{"compound": "initially bare 4H-SiC(11-20), after adsorbing 0.9 S per nm²", "system": "reaction H2S(g) → S(surface) + H2(g), 1.07 nm² cell", "method": "RPBE//r²SCAN+rVV10", "remark": "r2SCAN+rVV10 missed its lab check on metals", "coverage-averaged reaction energy, 0 → this coverage [eV]": -0.97}